DFT results

GaPd$_{8}$Si$_{2}$ (space group #12) | r²SCAN (remark: metallic, and in good metals electrons carry most of the heat) | bulk over shear modulus: 4.16 | longitudinal sound speed: 4.68 km/s | transverse sound speed: 2.00 km/s | mean sound speed: 2.26 km/s | Debye temperature: 275 K | minimum lattice thermal conductivity: 0.81 W/(m K)
BiCa$_{3}$Sb (space group #59) | r2SCAN+rVV10 | electron mass (along c): 0.38 m_e | electron mass (along a): 0.81 m_e | electron mass (along b): 4.6 m_e
Li2GaAlSi2O8·2H2O (space group P21) | r²SCAN | volume: 10.7 Å³/atom
FeHf$_{2}$Ge (space group #11) | r²SCAN | electrons per atom (filled shells, Hf 5d): 3.1 | band centre from the Fermi level (filled shells, Hf 5d): -2.16 eV | electrons per atom (filled shells, Fe 3d): 6.8 | band centre from the Fermi level (filled shells, Fe 3d): -2.15 eV | electrons per atom (filled shells, Ge 4s): 1.3 | band centre from the Fermi level (filled shells, Ge 4s): -9.35 eV
InAuPd$_{6}$ (space group #12) | r²SCAN | plasma frequency: 4.91 eV | rms Fermi velocity: 4.79 ×10⁵ m/s | resistivity times mean free path: 11.2 ×10⁻¹⁶ Ω m² | lowest plasma frequency: 4.50 eV | highest plasma frequency: 5.20 eV | resistivity times mean free path along best axis: 10.2 ×10⁻¹⁶ Ω m²
ScLa$_{2}$CaSe$_{4}$ (space group #10) | r2SCAN+rVV10 | band centre from the Fermi level (filled shells, Se 4p): -4.54 eV
HgAg$_{2}$SiTeS$_{3}$ (space group #8) | r2SCAN+rVV10 | elastic constant (C11): 93.8 GPa | elastic constant (C12): 30.3 GPa | elastic constant (C13): 46.3 GPa | elastic constant (C22): 68.4 GPa | elastic constant (C23): 40.3 GPa | elastic constant (C33): 63.5 GPa
NbAgBaS$_{4}$ (space group #11) | r2SCAN+rVV10 | field gradient Vzz (Ag): -8.63 ×10²¹ V/m² | field gradient's asymmetry (Ag): 0.58 | field gradient Vzz (Ba): -7.50 ×10²¹ V/m² | field gradient's asymmetry (Ba): 0.44 | quadrupole coupling size (Ba): 42.8 MHz | highest NQR line (Ba): 22.1 MHz
YK$_{2}$SbSe$_{4}$ (space group #10) | r2SCAN+rVV10 | formation energy: -1.43 eV/atom
Sn$_{6}$V$_{6}$Ho (space group #191) | r²SCAN | formation energy: -0.26 eV/atom
AlNiSc (space group #189) | r²SCAN | formation energy: -0.64 eV/atom
Ca2YAgS4 (space group P2/m) | r²SCAN | elastic constant (C46): 5.5 GPa
CsPuBr6 (space group R-3m) | r2SCAN+U | sizes of spin moments (with spin-orbit coupling, Pu): 3.44 μB
KWO2F3 (space group Imma) | r2SCAN with spin–orbit coupling | valence spin splitting: 0.00 meV | valence spin splitting coefficient α: 0.00 eV Å | conduction spin splitting: 0.00 meV | conduction spin splitting coefficient α: 0.00 eV Å
PdFeYGe$_{2}$ (space group #119) | r²SCAN | mean Bader basin volume (Y): 15.8 Å³ | mean Bader basin volume (Fe): 13.6 Å³ | mean Bader basin volume (Pd): 19.6 Å³ | mean Bader basin volume (Ge): 19.5 Å³
PdCaTe (space group #187) | r²SCAN | states at Fermi level with spin-orbit coupling: 0.19 per eV per atom